Calculated properties

r2SCAN+rVV10 run on (150)-oriented Cr₃TeSe₂ surface (Cmcm) finished: surface energy γ = 0.7 J m-2
r²SCAN run on (110)-oriented NiFeCr₃SiC surface (F-43m) finished: surface energy γ = 2.5 J m-2
r²SCAN run on (100)-oriented SnNbTi₂ surface (P4₂/mmc) finished: surface energy γ = 1.8 J m-2
r²SCAN run on (112)-oriented WSc₂MgO₄N₂ surface (P1) finished: surface energy γ = 1.3 J m-2
GGA-PBEsol run on (111)-oriented RhCo₂ surface (Pnma) finished: surface energy γ = 2.7 J m-2
r²SCAN run on (301)-oriented LaF₂ surface (I4/mmm) finished: surface energy γ = 0.2 J m-2
r²SCAN run on ScBe4C2N (R3m), (10-17) surface finished: surface energy γ = 1.8 J m-2
r2SCAN+rVV10 run on (110)-oriented SnNa₂Te₂S surface (Cmc2₁) finished: surface energy γ = 0.2 J m-2
r²SCAN run on (131)-oriented NiScSi₂ surface (Cmcm), nonmagnetic calculation finished: surface energy γ = 1.4 J m-2
r²SCAN run on (101)-oriented Fe₈Nb₃Zr surface (I-42d) finished: surface energy γ = 2.6 J m-2
r²SCAN run on (111)-oriented K₃AsTeS₃ surface (Pnma) (remark: perhaps lowered by a distortion) finished: surface energy γ = 0.2 J m-2
r²SCAN run on (112)-oriented VAlO₄ surface (I-4) finished: surface energy γ = 0.8 J m-2
r2SCAN+rVV10 run on (310)-oriented SiO₂ surface (Cmc2₁) finished: surface energy γ = 1.7 J m-2; vs measured: SiO2 (amorphous): mean surface energy = 0.26 J/m² (siloxane (Si-O-Si) surface)
GGA-PBEsol run on (001)-oriented Al₂Fe₂YC surface (P4/mmm), nonmagnetic calculation finished: surface energy γ = 1.7 J m-2
r2SCAN+rVV10 run on HgCdGeSiP4 (I-4), (121) surface finished: surface energy γ = 0.9 J m-2
r²SCAN run on (100)-oriented SnNi₃N surface (Pm-3m), nonmagnetic calculation finished: surface energy γ = 0.8 J m-2